DFT results

compound	symmetry	functional	incompressibility [GPa]
D022 MoNi3	-	MACE-MPA-0 (machine-learned potential)	254
Ca3HfZr2N6	C2/m	DFT-PBEsol	177
Y2Pt6P	C2/m, monoclinic	DFT-HSE06	179
Mg2TeCl2	C2/m	MACE-MPA-0+D3(BJ) (machine-learned potential)	26
WGaSe4	C2/m, monoclinic	DFT-r2SCAN	57
RhTeBr	P3m1, trigonal	LDA+SOC	36
CaPt2AlGe	P4/nmm, tetragonal	DFT-PBEsol	118
Ba3Pd2Ge4	C2/m, monoclinic	MACE-MPA-0 (machine-learned potential)	45
TaNbMnRu3	I4/mmm, tetragonal	MACE-MPA-0 (machine-learned potential)	212
Fr2NaTlF6	Fm-3m, cubic	DFT-PBEsol	35
Au7In6Sb2	P-3m1	DFT-PBEsol	81
Ag4Au4Al	Cm, monoclinic	PET-OMAD-S (machine-learned potential)	132
V5InB2	Immm, orthorhombic	DFT-PBEsol	180
stannite Cu2HgGeTe4	I-42m	SevenNet-l3i5 (machine-learned potential)	45
Mg4Pt2InAl	P-6m2, hexagonal	SevenNet-0 (machine-learned potential)	95
SrNi4In2	I4/mcm, tetragonal	DFT-PBEsol	87